Crystal, Space group, System, Theory, Result
Ba₄BiSe₂, #141, "selenium-site phosphorus (PSe), 1 in 8", HSE, substitution energy 1.15 eV
TaRh₂, #141, -, r2SCAN+SOC, N(E) within ~0.4 eV of EF 0.530 states/eV per atom